DFT results

compound & symmetry & theory & remark & excess enthalpy over a mechanical mixture of Fm-3m BaTiF$_{6}$ and Fm-3m CaTiF$_{6}$ [meV per atom] \\
\hline
barium calcium titanium fluoride (BaCa$_{2}$Ti$_{3}$F$_{18}$) & Immm & hybrid DFT (HSE06) & doubtful: it includes the strain energy of another functional's geometry & 17.23 \\